Crystal, Symmetry, Method, Remark, net spin moment [μB/atom]
hexagonal AgSb, #194, DFT (r2SCAN), -, 0.00
Cs2CaSnBr6, P21/c, HSEsol, -, 0.00
Ba6Ni5O15, R32, DFT (r2SCAN), the magnetic order is undecided, 0.00
monoclinic Mg5In, #8, DFT (r2SCAN), -, 0.00
HgZnF4, Cmmm, DFT (r2SCAN), -, 0.00
orthorhombic CeWC2, #62, DFT (r2SCAN), -, 0.00
tetragonal ZnMn2O4, #141, r2SCAN+U, -, 0.00
orthorhombic La2Rh5B4, #69, DFT (r2SCAN), -, 0.00
tetragonal Zr5Tl3, #140, DFT (r2SCAN), -, 0.35
Mg4As2Te, R-3m, r2SCAN+rVV10, -, 0.00
hexagonal Ba3BiBO3, #194, DFT (PBE), -, 0.00
zinc-blende LiF, -, r2SCAN+U, -, 0.00